Simulation summary

Compound, Space group, Case, Functional, Remark, Specific surface energy [J m-2]
ScHf5N4, C2/m, (401) surface, r²SCAN, -, 2.1
NaLi4Mg4Zn5BeAl5Te20, I-4, (310)-oriented surface, r²SCAN, may be polar, 0.4
PtTe2, P-3m1, (0001) surface, r²SCAN+rVV10, -, 0.3
β-SO3, -, (001)-oriented surface, r²SCAN, -, 0.0
Li3Al5Te8, P1, (011)-oriented surface, r²SCAN+rVV10, -, 0.5
Mg3Zn5Pt4O16, Cm, (201)-oriented surface, r²SCAN, may be polar, 1.7
PbMg8Cd15Zn8O32, C2/m, (001)-oriented surface, r²SCAN, -, 0.7
IrPd11Au4Sn12Sb4, Cm, (110)-oriented surface, r²SCAN, -, 0.9
RbNa2BiTe3, P213, (100)-oriented surface, r²SCAN+rVV10, -, 0.3
Pb8Bi9Te9, Amm2, (010) surface, r²SCAN+rVV10, -, 0.3
Hf2W3Al, P63/mmc, (11-22)-oriented surface, r²SCAN, -, 2.7
wurtzite-derived CdGeN2, -, (010)-oriented surface, r²SCAN, -, 1.6
LaGeBi2, Pmma, (001)-oriented surface, optB86b-vdW, -, 0.2
(NH4)3LiSn4F12, P1, (02-1) surface, r²SCAN, -, 0.1
TaZn2Al, P4/mmm, (001)-oriented surface, r²SCAN, -, 2.0
Mg3Co, P63cm, (11-20) surface, r²SCAN, perhaps lowered by a distortion, 1.0